First-principles data

sapphire (alumina), Rh_{Al}, in the growth limit that most favours this defect / r2SCAN with HSE06 band edges (remark: further charges may be stable) / defect formation energy of the +4 charge state for EF at the valence band edge: -1.38 eV / defect formation energy of the +1 charge state for EF at the valence band edge: -1.25 eV / defect formation energy of the 0 charge state for EF at the valence band edge: 0.71 eV